Simulation summary

Task: estimate the B3LYP-D4/C-PCM result for the intermediate for Sc-N bond breaking in ScN wet etching by aqueous F⁻ (cluster model ScCl$_{2}$(H$_{2}$O)-NHSc(OH)$_{2}$(H$_{2}$O)) (3 further explicit waters, etchant at 1 mol/L, a path on which the metal first binds the new group; at this point: with the bond whole and a new group other than water on the metal).
Answer: interatomic distance r(Sc-N) for the bond to the departing group 2.199 Å, scandium–fluorine distance in the new bond 1.943 Å and bond angle between the newly attached and departing groups 95 deg